First-principles data

Q: What does LDA on PBEsol geometries give for random substitution of ruthenium by chlorine in Ru in #194 (3.1 defects per 100 lattice sites)?
A: The density of states at the Fermi level is 0.82 states/(eV atom).

Q: What does LDA on PBEsol geometries give for random substitution of aluminum by phosphorus in RuAl in #221 (concentration 6% on the aluminum sublattice, 2.8 per 100 sites overall)?
A: The density of states at the Fermi level is 0.74 states/(eV atom).